Simulation summary

Q: What does r2SCAN+rVV10 give for AlMe2Cl adsorbed on fluorinated monoclinic ZrO2(001), with 7.5 bridging F per nm² (associative (non-dissociative) adsorption at 0.93 nm⁻²) (remark: not checked against measurements)?
A: The adsorption energy (against half a free [AlMe2Cl]2 molecule) is -1.32 eV.

Q: What does hybrid DFT (HSE06) give for a substitutional Al impurity at the Ga site in corundum-type gallium oxide (neutral charge state)?
A: The on-site force constant of Al (softest direction) is 16.1 eV/Å², the on-site force constant of Al (intermediate direction) is 18.5 eV/Å² and the on-site force constant of Al (stiffest direction) is 18.5 eV/Å².

Task: estimate the DFT (r2SCAN) result for an O atom (bonded to 3 In and 1 Zn; 3.59 Å from the defect) at interstitial H (charge +1; as a hydroxyl; nearest metals Ga at 2.3 Å, Zn at 2.4 Å, Ga at 2.7 Å, Zn at 2.9 Å and Ga at 3.6 Å) in amorphous indium gallium zinc oxide with an atomic ratio of In:Ga:Zn = 1:1:2 (remark: not checked against measurements; a learned potential made the glass; without the cell's charged background, about 0.2 eV higher per unit of positive charge; with the core hole its sign may differ).
Answer: initial-state O 1s binding-energy shift (relative to its element's mean in the defect-free film) -0.64 eV and initial-state O 1s binding-energy shift (relative to the same atom without the defect) 0.07 eV

Q: What does binary-encounter-Bethe (BEB) theory on Hartree-Fock orbitals with an ωB97M-V threshold give for gaseous MoO2Cl2(OH2) (name: aquadichlorodioxomolybdenum) (remark: not checked against measurements; Hartree-Fock's electronic state may differ from DFT's)?
A: The total electron-impact ionization cross section at 100 eV is 13.7 Å², the total electron-impact ionization cross section at 200 eV is 11.4 Å², the total electron-impact ionization cross section at 500 eV is 6.99 Å² and the total electron-impact ionization cross section at 1000 eV is 4.31 Å².

Q: What does r2SCAN+rVV10 give for Hf(NMe2)4 adsorbed on bare monoclinic HfO2(001) (coverage 0.95 per nm², intact) (remark: not checked against measurements; partly dissociated, with a bond stretched by over 18%; the clean slab may have lower forms)?
A: The adsorption energy (negative if bound) is -5.08 eV.

Q: What does PBE0-D3(BJ)/SMD//B3LYP-D4 with 12 explicit outer waters give for the aqueous half-reaction [Mn(OH)3(H2O)3] + H⁺ + e⁻ ⇌ [Mn(OH)2(H2O)4] (remark: the method's mean absolute error on like measurements is 0.19 V)?
A: The standard reduction potential vs SHE is 0.82 V.

Task: estimate the HSE06 ΔSCF on r2SCAN geometries result for an In atom (neighbours O at 2.12, 2.14, 2.20 and 2.25 Å; H at 1.87 Å; nearest metal Zn at 2.98 Å; 1.87 Å from the defect) at an O vacancy holding one H (charge +1; as H on metal; the missing O was bonded to 2 In and 2 Zn; nearest metals In at 2.0 Å, Zn at 2.2 Å, Zn at 2.2 Å, In at 2.6 Å and Zn at 3.2 Å) in amorphous InGaZnO4 (remark: not checked against measurements; a learned potential made the glass; without the cell's charged background, about 0.2 eV higher per unit of positive charge).
Answer: core-level In 3d binding-energy shift (relative to its element's mean in the defect-free film) 0.74 eV

Q: What does rev-vdW-DF2 give for the conversion of cyclo[CH(SiH3)CHCHCHCH]* to cyclo[CH(SiH2)CHCHCHCH]* + H* over RhSi(011) (MnP prototype, Si-terminated, axes b < a < c) (remark: not checked against measurements; a pose with a barely broken bond is lower)?
A: The reaction energy (each species adsorbed separately) is -1.01 eV.

Task: estimate the DFT (r2SCAN) result for a suspended 0.65 nm diameter [111]-oriented nanowire of nickel monoaluminide (NiAl) in Pm-3m, cubic (14 atoms/cell, cell formula Al7Ni7).
Answer: density of states at the Fermi level 0.509 states/(eV atom)

Task: estimate the PBEsol ΔSCF on r2SCAN+rVV10 geometries result for an F atom (in F5W; bonded to W) of the adsorbed product of the step WF6 → WF5* + F* on bare W(110) (coverage 0.88 per nm²) (remark: its lab check passed, but had no case like this; the product may have lower forms).
Answer: core-level F 1s binding energy (from the Fermi level, calibrated to one measured line) 683.22 eV

Q: What does PBEsol on HSE06 geometries give for the model's 2 Hf atoms bonded to eight O in the amorphous HfO2 in a stack of HfO2/GaN(0001) stack (remark: atoms' shifts narrowly missed their lab check; one small model of the interface; the frozen core made Hf's shifts 21% too large in test molecules)?
A: The mean initial-state Hf 4f binding-energy shift (relative to the mean line inside the amorphous HfO2) is 0.44 eV, the lowest initial-state Hf 4f binding-energy shift (relative to the mean line inside the amorphous HfO2) is 0.21 eV and the highest initial-state Hf 4f binding-energy shift (relative to the mean line inside the amorphous HfO2) is 0.67 eV.

Q: What does ωB97M-V/C-PCM//B3LYP-D4 give for the aqueous cleavage of the Si-N bond of Si(NH2)3-NHSiH3 (a cluster model of silicon nitride) by NH2OH (by its O) (3 further explicit waters, etchant at 1 mol/L, associative path) (remark: this method missed its lab check; the change with temperature is unreliable; ωB97M-V's Si-N barriers are far below those from measured etch rates)?
A: The log10 of the Eyring rate per bond in s⁻¹ (80 °C, 1 mol/L of etchant) is -1.7.

Task: estimate the PBE0-D3(BJ)//ωB97X-D3(BJ) result for the precursor complex for gas-phase formation of MoO(NH2NH)(OH)Br2 by addition of MoO2Br2 and N2H4 (multiplicity: singlet) (remark: not checked against measurements).
Answer: enthalpy at 298 K relative to the separated reactants -81.6 kJ/mol

Q: What does ωB97M-V//ωB97X-D3(BJ) give for the gas-phase DI channel e⁻ + Mo(O)H → 2e⁻ + MoH⁺ + O (remark: not checked against measurements)?
A: The thermochemical threshold energy at 0 K is 13.28 eV.

Task: estimate the HSE06-D3//r2SCAN+rVV10 result for TaF5 adsorbed on β-Si3N4(0001) with 6.0 NH2 and 6.0 NH per nm² (coverage 0.67 per nm², intact) (remark: not checked against measurements; counts from the monomer, though the vapour can be largely dimers).
Answer: adsorption energy (negative if bound) -1.96 eV

Q: What does rev-vdW-DF2//r2SCAN+rVV10 give for Hf(NEtMe)4 adsorbed on amorphous Al2O3 with 7.2 OH per nm² (coverage 0.45 per nm², intact) (remark: not checked against measurements; one small patch, and a learned potential made the glass; the surface is metastable, as it has a lower form; at best metastable, as a reacted form is lower in r2SCAN+rVV10)?
A: The adsorption energy (negative if bound) is -1.59 eV.

Task: estimate the B3LYP-D4/C-PCM with no outer waters result for [Al(C2H6O2)(H2O)5]3+ in water (octahedral, singlet, ligand bound by 1 alcohol OH, protonated at alcohol O and coordinated alcohol O; ligand, in any protonation state: ethylene glycol).
Answer: O-H bond length of the most positive H 0.972 Å, zero-point energy 565.7 kJ/mol and coordination number of Al 6

Q: What does ωB97M-V//ωB97X-D3(BJ) give for the formation of the MgI⁺/I⁻ ion pair in electron collisions with free MgI2 molecules (remark: not checked against measurements)?
A: The thermochemical threshold energy at 0 K is 7.80 eV.

Task: estimate the HSE06-D3(BJ)//r2SCAN+rVV10 result for the etch step NF3(g) → F (on 1 In) + NF2 (on 1 P) (NF3 breaking its N-F bond) on bare (110) facet of InP (1.47 nm² supercell) (remark: not checked against measurements).
Answer: activation barrier (from the adsorbed state) 0.34 eV, transition-state energy (relative to the separated reactants) 0.12 eV, reverse barrier 2.13 eV and overall barrier (largest rise from any state to a later one) 0.34 eV

Task: estimate the r2SCAN+rVV10 result for one CO2 molecule in hydrogenated amorphous carbon with 36 atomic percent hydrogen (simulated as C96H54) (most stable site in a single supercell, center 2.8 Å from the nearest unperturbed host atom, shortest guest–host distance d(O–H) = 2.45 Å, static) (remark: the glass is a bond-switching model; for the intact gas, which may also react with the glass).
Answer: Bader charge of the molecule -0.04 e, longest bond length in the molecule 1.170 Å, largest displacement of an atom of the glass 0.14 Å and strain energy of the glass 0.01 eV

Q: What does harmonic transition-state theory on r2SCAN+rVV10//rev-vdW-DF2 give for the surface reaction RhF3_ads → RhF2_ads + F_ads on single-crystal Rh(111) (remark: the same calculation in rev-vdW-DF2 missed its lab check on barriers; the saddle is mainly another motion than the bond's breaking; the slab's lower magnetic state isn't used)?
A: The log10 of the forward rate constant in s⁻¹ (200 °C) is 7.7, the log10 of the forward rate constant in s⁻¹ (300 °C) is 8.5, the log10 of the forward rate constant in s⁻¹ (400 °C) is 9.1 and the log10 of the backward rate constant in s⁻¹ (300 °C, per site at unit coverages) is 6.8.

Task: estimate the harmonic transition-state theory on RPBE//rev-vdW-DF2 result for the elementary step CH3OH* + * → CH3* + OH* on tetragonal MoSi2(112) with Si termination.
Answer: log10 of the forward rate constant in s⁻¹ (200 °C) 6.8, log10 of the forward rate constant in s⁻¹ (300 °C) 8.2, log10 of the forward rate constant in s⁻¹ (400 °C) 9.1, log10 of the backward rate constant in s⁻¹ (300 °C, per site at unit coverages) -12.7 and log10 of the reaction probability per collision from the gas (300 °C) -6.8

Task: estimate the r2SCAN+rVV10 result for a C atom (in C8H10O2Ru; bonded to O and Ru, and to Pt of the surface; one of 2 alike) of the adsorbed product of the step Ru(dmbd)(CO)3 → Ru(dmbd)(CO)2* + CO* (dmbd = 2,3-dimethylbutadiene) on bare Pt(111) (coverage 0.94 per nm²) (remark: the program warned about the relaxation's electronic state; the product may have lower forms).
Answer: bond length C-O 1.17 Å, bond length C-Ru 2.00 Å, bond length C-Pt (to the surface) 2.01 Å and height above the adsorbate-free surface's top heavy atom 2.2 Å

Task: estimate the transition-state theory on ωB97M-V//PBE0-D3(BJ) with Lindemann falloff result for the gas-phase reaction CH3OH → HCHO + H2 (remark: this method missed its lab check on main-group rates).
Answer: log10 of the rate constant in s⁻¹ (300 °C, in 100 Pa of N2) -21.3

Task: estimate the LAK on r2SCAN geometries result for an O atom (bonded to 2 In and 1 Ga; 1.57 Å from the defect) at an O vacancy (charge +2; the missing O was bonded to 1 In and 2 Ga; nearest metals Ga at 2.1 Å, In at 2.3 Å, Ga at 2.8 Å, In at 3.4 Å and Ga at 3.4 Å) in amorphous InGaO_x (In/Ga = 3/1) (remark: such values missed their lab check; a learned potential made the glass; includes a lasting rearrangement of the glass).
Answer: quadrupole coupling C_Q of ¹⁷O 4.89 MHz

Q: What does r2SCAN+rVV10 give for the reaction N-H* + Si2H6 → N-SiH2(SiH3)* + H2 on amorphous Si2N2O with surface coverages of 1.7 nm⁻² for NH2, 3.4 nm⁻² for OH and 3.4 nm⁻² for NH (surface cell area 1.18 nm²) (remark: its edge-sharing tetrahedra may be unusually reactive; one patch of a glass that a learned potential made; the slab has a lower form)?
A: The length of the new Si-N bond in the product is 1.73 Å.

Q: What does DFT (r2SCAN) give for missing O atom near the interface of amorphous HfO2 with amorphous InGaZn4O7 (0.9 Å into the amorphous InGaZn4O7 from interface 2, total charge 0, reaction: the O vacancy + H2 → 2 H on its cations) (remark: one path at one site in one model; not checked against measurements)?
A: The reaction energy (final less initial state) is -0.37 eV.

Q: What does rev-vdW-DF2 on r2SCAN+rVV10 geometries give for the reaction Si-H + H2S → Si-SH + H2 of one molecule with one Si-H bond in hydrogenated amorphous silicon nitride (SiN:H) with 20% H (modelled as Si44N62H26) (at one 1.48 Å bond picked for a low transition state, with the attacked Si bonded to 1 H and 3 N, and the leaving H to 1 Si) (remark: not checked against measurements; the glass is a bond-switching model)?
A: The energy of the molecule beside the bond before it reacts (relative to the free gas and the empty glass) is -0.80 eV.

Q: What does hybrid DFT (HSE06) give for a C atom (bonded to 1 H at 1.09 Å and 3 Si at 1.86 to 1.88 Å; 0.9 Å into the 4H-SiC from the interface at the C face (000-1) of 4H-SiC) in a stack of Al2O3/4H-SiC(0001) (remark: one small model of the interface)?
A: The intrinsic-atomic-orbital (IAO) charge of C (ground state) is -0.98 e.

Q: What does ωB97M-V//ωB97X-D3(BJ) give for dissociative electron attachment to gas-phase NbOBr3 yielding NbOBr2⁻ + Br (remark: not checked against measurements)?
A: The thermochemical threshold energy at 0 K is 1.28 eV.

Task: estimate the B2GP-PLYP-D3(BJ)//ωB97X-D3(BJ) result for the removal of N2 from gaseous AuCl(N2) to leave AuCl (remark: not checked against measurements).
Answer: bond dissociation energy at 0 K 1.29 eV

Task: estimate the PW6B95-D3(BJ)//ωB97X-D3(BJ) result for the gas-phase pre-insertion complex of NbF5 and SiCl2 leading to Nb(SiCl2F)F4 (multiplicity: singlet) (remark: not checked against measurements).
Answer: enthalpy at 298 K relative to the separated reactants -62.5 kJ/mol